Calculated properties

[optB88-vdW] ordered W0.375Mo0.625 [Im-3m]: electronic density of states near the Fermi level (within about 0.2 eV) = 0.570 states/eV per atom
[LDA] ScZn5 [F-43m], at the lattice parameters of ScCu5: electronic density of states near the Fermi level (within about 0.2 eV) = 0.361 states/eV per atom
[rMS-RPBEl] Cu3AsSe4 [P-43m], at a pressure of 0.5 GPa: electronic density of states near the Fermi level (within about 0.2 eV) = 0.389 states/eV per atom
[r2SCAN+SOC] Nb2Ga [P-62m], at the lattice parameters of Nb2Si: electronic density of states near the Fermi level (within about 0.2 eV) = 0.576 states/eV per atom
[rVV10] Zr3S4Te2 [P-3m1], -1% biaxial strain in the (0001) plane: electronic density of states near the Fermi level (within about 0.2 eV) = 0.285 states/eV per atom, strain energy per atom = 2.062 meV/atom, average in-plane stress (tensile positive) = -1.102 GPa
[r2SCAN-L] Au3Ag2 [C2/m], at a pressure of 2 GPa: electronic density of states near the Fermi level (within about 0.2 eV) = 0.256 states/eV per atom
[HSE06] Ti3WNi2 [P4/mmm], at the lattice parameters of Ti3WIr2: electronic density of states near the Fermi level (within about 0.2 eV) = 0.801 states/eV per atom
[HSE06] Ta3W2N5 [P-6m2], at the lattice parameters of Ta3Nb2N5: electronic density of states near the Fermi level (within about 0.2 eV) = 0.279 states/eV per atom
[r2SCAN-L] Ga3As2Sb [P3m1], at the lattice parameters of In3As2Sb: electronic density of states near the Fermi level (within about 0.2 eV) = 0.054 states/eV per atom
[rev-vdW-DF2] HfZrNbTe6 [P3m1]: electronic density of states near the Fermi level (within about 0.2 eV) = 0.478 states/eV per atom
[rMS-RPBEl] Y2NiZn [P4/mmm]: electronic density of states near the Fermi level (within about 0.2 eV) = 0.608 states/eV per atom, Fermi velocity averaged over the Fermi surface = 4.710 10⁵ m/s
[LDA] TiZrSSe3 [P3m1], on the lattice of TiMoSSe3: electronic density of states near the Fermi level (within about 0.2 eV) = 0.443 states/eV per atom
[LDA] CoAl [P6/mmm]: electronic density of states near the Fermi level (within about 0.2 eV) = 1.279 states/eV per atom, spin polarization ratio near the Fermi energy = -65.39 %, largest single-site spin moment (m_max) = 0.797 Bohr magnetons
[r²SCAN] Au3AgZn4 [R-3m], at a pressure of 5 GPa: electronic density of states near the Fermi level (within about 0.2 eV) = 0.224 states/eV per atom
[r2SCAN+D3(BJ)] Zr2SSe2Te [Cm], uniaxial strain ∥ [010]: -1.5%: electronic density of states near the Fermi level (within about 0.2 eV) = 0.080 states/eV per atom, strain energy per atom = 1.964 meV/atom, uniaxial stress σ (positive in tension) = -1.500 GPa
[HSE06] Sc2RuPt [P4/mmm]: electronic density of states near the Fermi level (within about 0.2 eV) = 0.186 states/eV per atom
[rev-vdW-DF2] 2H-TaSe2: electronic density of states near the Fermi level (within about 0.2 eV) = 0.836 states/eV per atom
[r²SCAN] La2GaNiB2N2 [P-4m2]: electronic density of states near the Fermi level (within about 0.2 eV) = 0.311 states/eV per atom
[HSE06] Eu4PtPd [C2/m]: electronic density of states near the Fermi level (within about 0.2 eV) = 0.367 states/eV per atom, spin polarization ratio near the Fermi energy = 10.02 %, largest single-site spin moment (m_max) = 6.960 Bohr magnetons
[HSE06] Pt3Sn [P63/mmc]: electronic density of states near the Fermi level (within about 0.2 eV) = 0.273 states/eV per atom
[OFR2] LaPdZnSi2 [I-4m2]: electronic density of states near the Fermi level (within about 0.2 eV) = 0.249 states/eV per atom
[LDA] Ba2PtAu [Amm2], at a pressure of 6 GPa: electronic density of states near the Fermi level (within about 0.2 eV) = 0.533 states/eV per atom, Fermi velocity averaged over the Fermi surface = 5.423 10⁵ m/s
[LDA] Al2Sn2Se3S [Fmm2], uniaxially strained by -4.5% along [010], zero transverse strain: electronic density of states near the Fermi level (within about 0.2 eV) = 0.226 states/eV per atom, strain energy per atom = 11.09 meV/atom, uniaxial stress σ (positive in tension) = -3.510 GPa
[rev-vdW-DF2] TiNbSi2 [Immm]: electronic density of states near the Fermi level (within about 0.2 eV) = 0.463 states/eV per atom, Fermi velocity averaged over the Fermi surface = 5.468 10⁵ m/s